formula; space group; functional; result
BaNi12P6; R-3m; r2SCAN; "optical reflectivity R at 450 nm 43 %; optical reflectivity R at 550 nm 43 %; optical reflectivity R at 633 nm 44 %; optical reflectivity R at 650 nm 46 %"
La2Ir3ZnGe4; P-4m2; r2SCAN; volume 19.0 Å^3/atom
cubic ordered Hg0.75Zn0.25S; P-43m; r²SCAN + SOC; "valence-band split-off energy 0.045 eV; hole-band spin splitting 0.00 meV; magnitude of the conduction-band spin splitting 0.00 meV"
monoclinic LiPrO2; P2_1/c; r2SCAN; "electron effective mass me* at 5° from a 0.75 mₑ; electron effective mass at 5° from the normal to the ab plane 1.4 mₑ; b-axis electron effective mass 6.1 mₑ"